{"compound": "GaB2P3", "space_group": "P3m1, no. 156", "method": "SevenNet-0 (machine-learned potential)", "elastic constant C44 [GPa]": 43.51, "Poisson's ratio (Hill average)": 0.326, "Vickers hardness (empirical estimate) [GPa]": 7.077, "longitudinal speed of sound in a polycrystal [km/s]": 7.101, "transverse speed of sound in a polycrystal [km/s]": 3.605, "elastic Debye temperature [K]": 497.4}
{"compound": "MnNi5P", "space_group": "P4/mmm, no. 123", "method": "HSE", "theoretical band gap [eV]": 0.00}
{"compound": "TaFeRh2", "space_group": "P4/mmm", "method": "GGA-PBEsol", "remark": "without LO-TO splitting", "highest zone-center phonon [cm-1]": 243}
{"compound": "Rb2Li2TeSe", "space_group": "Imma", "method": "PBEsol+D3(BJ)", "highest zone-centre vibration of the computed cell [cm⁻¹]": 381.3}
{"compound": "ZrPtS3Te", "space_group": "P3m1, no. 156", "method": "rVV10", "volume [Å³/atom]": 23.3}
{"compound": "TiW2N3", "space_group": "P6_3mc, no. 186", "method": "WC", "density of states within about 0.4 eV of the Fermi level [states/eV per atom]": 0.532}
{"compound": "Ta2MoSi2", "space_group": "P4/mbm, no. 127", "method": "HSE", "volume [Å³/atom]": 15.1}
{"compound": "Zr4Fe2Ni2Bi3Sb", "space_group": "C2, no. 5", "method": "HSE", "formation energy [eV/atom]": -0.36}
{"compound": "BaSiCl4F2", "space_group": "I4/mmm", "method": "AM05", "remark": "doubtful", "electron effective mass [m_e]": 0.54}
{"compound": "ZnO", "space_group": "P6_3mc, no. 186", "system": "under biaxial strain of -1% in the (11-20) plane", "method": "Tersoff (force field)", "energy relative to the unstrained cell [meV/atom]": 0.861, "mean in-plane stress, positive in tension [GPa]": -0.674}
{"compound": "BaSeBr", "space_group": "Immm, no. 71", "method": "r²SCAN", "lowest optical phonon at the zone centre (negative if imaginary) [cm⁻¹]": 46.19, "mean electronic relative permittivity": 3.599, "long-wavelength refractive index (mean over directions)": 1.897}
{"compound": "MoCd4", "space_group": "Im-3m", "method": "TM", "volume [Å³/atom]": 26.0}